r2SCAN meta-GGA gives Bi3O2(AsO4)2 in P-1, no. 2 a formation energy from the elements of -1.30 eV per atom.
HSE06 hybrid DFT predicts that RbBiBeS3 in P21/m, no. 11 has a computed Eg of 2.62 eV.
r2SCAN meta-GGA gives Ta6NiAl2 in P-62m, no. 189 a principal component of the electric field gradient at the nickel site of -0.13 ×10²¹ V/m², an electric field gradient asymmetry η at the nickel nucleus of 0.00, a Ni NQCC (absolute value) of 0.500 MHz, a highest Ni NQR frequency of 0.250 MHz, a principal component of the electric field gradient at the aluminum site of 2.17 ×10²¹ V/m² and an electric field gradient asymmetry η at the aluminum nucleus of 0.00.
r2SCAN meta-GGA gives Cu2Au6In in C2/m an incompressibility of 129 GPa.